Simulation summary

stannous chlorofluoride (Pnma), gap: HSE06, wavelength: 532, thickness: 500
functional: PBE with spin-orbit coupling, by independent particles and with the shift to HSE06's gap, at 532 nm
refractive index n at 532 nm with SOC (below the direct band gap): 2.13
birefringence Δn at 532 nm for a photon energy below the direct gap with spin-orbit coupling included: 0.121